Compound & Symmetry & Functional & Mean atomic volume [Å^3/atom] \\
\hline
Ba8RhPt2Au & P2/m & DFT-r2SCAN & 44.2 \\